Calculated properties

With r²SCAN with HSE06 band edges, we obtain for Mg on Sc's site in BaSc2Si3O10 [P21/m] a full width at half maximum of the emission band at 300 K for electron capture at charge 0 of 0.71 eV. With r²SCAN with HSE06 band edges, we obtain for a lithium-for-beryllium substitution in magnesium beryllium sulfide (MgBeS2) [I-42d] (remark: further charges may be stable) a full width at half maximum of the emission band at 300 K for electron capture at charge 0 of 0.49 eV. Calculations on a titanium-for-tantalum substitution in fergusonite O4TaY [C2/c] with r²SCAN with HSE06 band edges (remark: further charges may be stable) yield a full width at half maximum of the emission band at 300 K for electron capture at charge 0 of 0.69 eV. Calculations on V on Dy's site in Cs3Tb2DyS6 [C2/m] with r²SCAN+rVV10 with HSE06 band edges yield a photoluminescence linewidth at 300 K for recombination of a valence-band hole with the defect in charge state -1 of 0.40 eV. Calculations on a titanium-for-magnesium substitution in ordered Mg0.125Zn0.875Se [F-43m] with r²SCAN with HSE06 band edges (remark: further charges may be stable) yield a photoluminescence linewidth at 300 K for recombination of a valence-band hole with the defect in charge state 0 of 0.33 eV. With r²SCAN with HSE06 band edges, we obtain for a nitrogen-for-oxygen substitution in francium zirconium tungsten oxide (Fr2ZrW3O12) [C2] (Wyckoff position 4c at (0.13, 0.69, 0.69)) a full width at half maximum of the emission band at 300 K for electron capture at charge 0 of 0.71 eV. Calculations on an aluminum-for-germanium substitution in GeI6K2O18 [R-3] with r²SCAN with HSE06 band edges yield a full width at half maximum of the emission band at 300 K for electron capture at charge 0 of 0.73 eV. With r²SCAN with HSE06 band edges, we obtain for the aluminum self-interstitial in ordered Ga0.2Al0.8P [Imm2] (remark: further charges may be stable) a photoluminescence linewidth at 300 K for recombination of a valence-band hole with the defect in charge state +2 of 0.25 eV. With r²SCAN with HSE06 band edges, we obtain for a lithium-for-magnesium substitution in magnesium hafnium oxide (Mg2HfO4) [C2/m] (remark: further charges may be stable) a full width at half maximum of the emission band at 300 K for electron capture at charge 0 of 0.72 eV. With r²SCAN with HSE06 band edges, we obtain for Mg on Sc's site in double perovskite Ba2ScTaO6 [Fm-3m] a full width at half maximum of the emission band at 300 K for electron capture at charge 0 of 0.65 eV. With r²SCAN+rVV10 with HSE06 band edges, we obtain for a nickel-for-magnesium substitution in ordered Mg0.5Cd0.5Te [P3m1] a photoluminescence linewidth at 300 K for recombination of a valence-band hole with the defect in charge state -1 of 0.23 eV. With r²SCAN with HSE06 band edges, we obtain for a nitrogen-for-sulfur substitution in CuIn2PS2 [I-4m2] (remark: further charges may be stable) a full width at half maximum of the emission band at 300 K for electron capture at charge 0 of 0.22 eV. With r²SCAN with HSE06 band edges, we obtain for the oxygen vacancy in magnesium zinc oxide (Mg2ZnO3) [Cmc2_1] (Wyckoff position 4a (0, 0.33, 0.89)) (remark: further charges may be stable) a photoluminescence linewidth at 300 K for recombination of a valence-band hole with the defect in charge state 0 of 0.62 eV. With r²SCAN with HSE06 band edges, we obtain for S vacancy in MgS [F-43m] a full width at half maximum of the emission band at 300 K for electron capture at charge +2 of 0.59 eV. Calculations on a chlorine-for-oxygen substitution in O2Te [Fdd2] with r²SCAN with HSE06 band edges yield a photoluminescence linewidth at 300 K for recombination of a valence-band hole with the defect in charge state 0 of 0.67 eV. Calculations on interstitial N in Sc2(CN2)3 [R-3c] with r²SCAN with HSE06 band edges yield a photoluminescence linewidth at 300 K for recombination of a valence-band hole with the defect in charge state -3 of 0.52 eV. With r²SCAN with HSE06 band edges, we obtain for the calcium vacancy in γ-Ca2GeO4 (Wyckoff position 4a (0, 0, 0)) (remark: further charges may be stable) a full width at half maximum of the emission band at 300 K for electron capture at charge -1 of 0.68 eV. Calculations on the beryllium vacancy in Al2BeN4Si [I-42m] with r²SCAN with HSE06 band edges yield a full width at half maximum of the emission band at 300 K for electron capture at charge -1 of 0.62 eV. Calculations on a lithium-for-strontium substitution in S2Sr3Te [Immm] (Wyckoff position 2a (0, 0, 0)) with r²SCAN+rVV10 with HSE06 band edges (remark: further charges may be stable) yield a full width at half maximum of the emission band at 300 K for electron capture at charge 0 of 0.36 eV. With HSE, we obtain for a phosphorus-on-gallium antisite defect in CuAu-ordered In0.5Ga0.5P [P-4m2] a photoluminescence linewidth at 300 K for recombination of a valence-band hole with the defect in charge state +1 of 0.36 eV. With r²SCAN with HSE06 band edges, we obtain for an oxygen-for-fluorine substitution in calcium tin fluoride (CaSnF6) [R-3] a photoluminescence linewidth at 300 K for recombination of a valence-band hole with the defect in charge state -1 of 0.78 eV. Calculations on Zr on Y's site in YOF [P21/c] with r²SCAN with HSE06 band edges yield a photoluminescence linewidth at 300 K for recombination of a valence-band hole with the defect in charge state 0 of 0.70 eV. With r²SCAN with HSE06 band edges, we obtain for a nitrogen-for-oxygen substitution in CaFe2O4-type BaLa2O4 (Wyckoff position 4c at (0.29, 0.25, 0.82)) a full width at half maximum of the emission band at 300 K for electron capture at charge 0 of 0.58 eV. Calculations on Mo on V's site in YVO4 [I41/amd] with DD-RSH-CAM (remark: further charges may be stable) yield a photoluminescence linewidth at 300 K for recombination of a valence-band hole with the defect in charge state 0 of 0.87 eV. With r²SCAN with HSE06 band edges, we obtain for a phosphorus-for-sulfur substitution in Ag3AsS4 [Pmn2_1] (Wyckoff 4b, (x, y, z) = (0.23, 0.66, 0.58)) (remark: further charges may be stable) a photoluminescence linewidth at 300 K for recombination of a valence-band hole with the defect in charge state -1 of 0.25 eV. With r²SCAN with HSE06 band edges, we obtain for the oxygen vacancy in beta-Li3O4Ta (8f lattice site located at 0.2, 0.12, 0.37) (remark: further charges may be stable) a photoluminescence linewidth at 300 K for recombination of a valence-band hole with the defect in charge state +1 of 0.78 eV. With r²SCAN with HSE06 band edges, we obtain for a sulfur-on-zinc antisite defect in S2TeZn3 [Cc] (Wyckoff position 4a (0.04, 0.4, 0.03)) a full width at half maximum of the emission band at 300 K for electron capture at charge -1 of 0.31 eV. With r²SCAN with HSE06 band edges, we obtain for the nitrogen self-interstitial in alpha-N4Si3 a full width at half maximum of the emission band at 300 K for electron capture at charge +1 of 0.63 eV. Calculations on the fluorine vacancy in α-AlCaF5 (8f lattice site located at 0.22, 0.02, 0.61) with r²SCAN with HSE06 band edges yield a photoluminescence linewidth at 300 K for recombination of a valence-band hole with the defect in charge state 0 of 0.98 eV. With r²SCAN with HSE06 band edges, we obtain for a zirconium-for-lutetium substitution in lutetium tantalum oxide (LuTaO4) [I4_1/a] a photoluminescence linewidth at 300 K for recombination of a valence-band hole with the defect in charge state 0 of 0.66 eV. With r²SCAN with HSE06 band edges, we obtain for a sulfur-for-fluorine substitution in Ba2F2O9Ti4 [C2/m] (remark: further charges may be stable) a photoluminescence linewidth at 300 K for recombination of a valence-band hole with the defect in charge state -1 of 0.60 eV. With r²SCAN+rVV10 with HSE06 band edges, we obtain for the sulfur self-interstitial in ordered SrSe0.25S0.75 [C2/m] a photoluminescence linewidth at 300 K for recombination of a valence-band hole with the defect in charge state -2 of 0.56 eV.